First-principles data

compound; space group; case; method; remark; result
tungsten disilicide; -; (001)-oriented slab, about 12 Å thick, with germanium in place of the outermost silicon; PW91; -; calculated band gap 0.00 eV
GaAlNP; P3m1; -; PBEsol; doubtful; "elastic constant C44 52.65 GPa; Poisson's ratio (Hill average) 0.315; Vickers hardness (empirical estimate) 7.562 GPa; longitudinal speed of sound in a polycrystal 6.880 km/s; transverse speed of sound in a polycrystal 3.577 km/s; elastic Debye temperature 483.0 K"